Calculated properties

Li2Mg in Cmcm, (100) surface, 12.2 Å film
functional: MEAM (force field)
surface energy γ: 0.5 J/m^2

MoN2Zr in #187, (11-20) surface, film 6.0 angstroms in thickness
functional: DFT-PBEsol
surface energy γ: 1.9 J/m^2